Computed values

monoclinic hafnium(IV) oxide (P2$_1$/c, no. 14), S dopant on an O site, on O bonded to 3 Hf at 2.08 Å on average, magnetization 1 μB per cell at charge +3 and 0 μB per cell at charge +2 / HSE06 (remark: it has rearranged away from the named sites; one charge is never the lowest (negative U); such values missed their lab check) / emission bandwidth at 0 K for electron capture by a center of charge +3: 0.43 eV